First-principles data

Formula & Space group & Theory & Niobium electric field gradient (V_zz) [×10²¹ V/m²] & Asymmetry parameter of the electric field gradient at Nb & Magnitude of C_Q(Nb) [MHz] & Highest zero-field quadrupole resonance frequency of the Nb nuclei [MHz] \\
\hline
Mg3NbRh4 & Pmmm & r2SCAN meta-GGA & 3.95 & 0.01 & 30.6 & 5.10 \\